Calculated properties

MgZnGa (P-6m2, hexagonal) | DFT (r2SCAN) | formation energy: -0.1 eV/atom
PuI3Br (Imma) | r2SCAN+rVV10 | formation energy: -1.2 eV/atom
Nd2Sm2NICl4 (C2/m, monoclinic) | r2SCAN+rVV10 | formation energy: -2.1 eV/atom
SbI2Br3Cl6 (C2/m) | r2SCAN+rVV10 | formation energy: -0.5 eV/atom
C18H18CuN8O16 (P-1, triclinic) | r2SCAN+rVV10 | formation energy: -0.2 eV/atom
Sr4AuIn3 (P4/mmm) | DFT (r2SCAN) | formation energy: -0.6 eV/atom
CeBeSc2N4 (Cmcm, orthorhombic) | DFT (r2SCAN) | formation energy: -1.8 eV/atom
La3Ni2Sn7 (Cmmm, orthorhombic) | DFT (r2SCAN) | formation energy: -0.7 eV/atom
Fr2S2 (Immm, orthorhombic) | r2SCAN+rVV10 | formation energy: -1.1 eV/atom
Pd3Cu2Au8 (P2/m, monoclinic) | DFT (r2SCAN) | formation energy: -0.1 eV/atom
SeI3 (C2/m, monoclinic) | r2SCAN+rVV10 | formation energy: 0.0 eV/atom
ZnSnBiSb (R3m) | r2SCAN+rVV10 | formation energy: 0.0 eV/atom